Computed values

| Crystal | Case | Theory | Remark | Result |
|---|---|---|---|---|
| a-InGaZnO4 | O atom (bonded to 2 In, 1 Ga and 1 Zn; 2.90 Å from the defect) at an O vacancy holding two H (charge 0; as two H on metals; the missing O was bonded to 2 In and 1 Ga; nearest metals In at 2.0 Å, Ga at 2.0 Å, In at 2.9 Å, Ga at 3.6 Å and Ga at 3.9 Å) | r2SCAN meta-GGA | such values missed their lab check; a learned potential made the glass; includes a lasting rearrangement of the glass | ¹⁷O C_Q 3.30 MHz; η (EFG) 0.79 |
| amorphous oxide with a metal composition of In:Ga:Zn = 1:4:1 | O atom (bonded to 1 In, 2 Ga and 1 Zn at 1.86 to 2.33 Å), quenched structure 1, no defects | HSE06 on r2SCAN geometries | such values missed their lab check; a learned potential made the glass | ¹⁷O C_Q -3.49 MHz |
| indium zinc oxide (amorphous, 1 In per 3 Zn) | O atom (bonded to 4 Zn at 1.89 to 1.96 Å), quenched structure 4, no defects | r2SCAN meta-GGA | such values missed their lab check; a learned potential made the glass | ¹⁷O C_Q -0.75 MHz; η (EFG) 0.76 |
| amorphous oxide with a metal composition of In:Ga:Zn = 5:1:6 | O atom (neighbours In at 2.12 Å (which has 4 O), In at 2.19 Å (5 O), In at 2.26 Å (4 O), In at 2.46 Å (5 O); 2.33 Å from the defect) at an O vacancy (charge 0; the missing O was bonded to 4 In; nearest metals In at 1.5 Å, In at 2.1 Å, In at 2.2 Å, In at 2.6 Å and Zn at 3.7 Å) | HSE06 on r2SCAN geometries | such values missed their lab check; a learned potential made the glass | ¹⁷O C_Q 3.33 MHz; η (EFG) 0.22 |